DFT results

formula; method; remark; ΔH_rxn at 298 K [kJ mol⁻¹]; ΔS at 298 K and 1 bar [J/(mol K)]
the gas-phase reaction Al(C2H5)Br2 → AlHBr2 + C2H4; PBE0-D3(BJ); the same calculation in ωB97M-V missed its lab check; 145.1; 142